Calculated properties

CdSnAsP [R3m] / r2SCAN+rVV10 / phonon free energy at 200 K: 2 meV atom⁻¹
Al1 Au1 Ga2 Sr1 [No. 44], Au-197 Mossbauer data / r2SCAN / QS(Au): -1.01 mm/s / electric field gradient Vzz at Au: -9.50 ×10²¹ V/m² / electric field gradient asymmetry η at the gold nucleus: 0.08
barium metaborate [No. 167], 300 K / r2SCAN / intragranular κ_lat along the a axis (grain size 100 nm): 1.4 W/m-K / single-grain lattice thermal conductivity κl (b axis, 100 nm grain): 1.4 W/m-K / phonon thermal conductivity in the c direction inside one 100 nm grain: 1.2 W/m-K
Ge1 In1 Ir1 O6 [No. 163] / r2SCAN + spin-orbit coupling / MCA constant: -7.45 MJ/m³ / MCA energy: -4.7 meV per magnetic atom